First-principles data

| crystal | space group | case | theory | remark | net magnetization [μB/atom] | experiment |
|---|---|---|---|---|---|---|
| MnCo3Ga2 | #10 | - | LDA | - | 0.72 | - |
| VTe2 | #187 | - | rev-vdW-DF2+U+SOC | - | 0.34 | - |
| VMoF6 | R-3 | - | LDA+U | doubtful: it relaxed to a cell whose proportions differ from the given one's by over 8% | 0.62 | - |
| CoAlGe | #129 | (110) in-plane biaxial strain of +1% | r²SCAN | - | 0.20 | - |
| orthorhombic CuGeO3 | - | uniaxial strain ε = -1% along [010] | r²SCAN+D3(BJ) | not the ground state | 0.20 | - |
| MoVS2Se2 | #156 | at 4 gigapascals | LDA | - | 0.04 | - |
| Gd2BiO2 | #139 | - | HSE12 | - | 2.81 | - |
| pyrochlore Lu2V2O7 | Fd-3m | at 9 GPa | PBEsol | - | 0.18 | Lu2V2O7 (pyrochlore, Fd-3m) at ambient pressure: saturation moment per atom = 0.169 μB (4.2 K) |
| SrVZnF6 | #149 | - | HSE06 | - | 0.33 | - |
| AgMnO2 | #12 | (100) in-plane biaxial strain of +2% | r²SCAN | not the ground state | 1.00 | - |
| Hf2CrN3 | #71 | (001) in-plane biaxial strain of -0.75% | PBEsol | - | 0.35 | - |
| Ca2ZrMnO6 | #225 | - | HSE06 | not the ground state | 0.30 | - |
| Hf2FeRh | P4/mmm | - | MGGAC | - | 0.20 | - |
| MoRuIrO6 | #156 | (0001) in-plane biaxial strain of +0.5% | mBEEF | - | 0.22 | - |
| La2Mn2O3S2 | #139 | - | PBEsol+SOC | - | 0.00 | - |
| MnFeZn4 | #123 | - | BLYP | - | 0.86 | - |